Calculated properties

- underdense amorphous InGaZnO4 of density 5.24 g/cm³, O atom (bonded to 1 In and 3 Zn at 1.94 to 2.14 Å), non-defective cell, melt-quench realization 6: r2SCAN (remark: such values missed their lab check; a learned potential made the glass) quadrupole coupling C_Q of ¹⁷O 2.71 MHz, field-gradient asymmetry η 0.43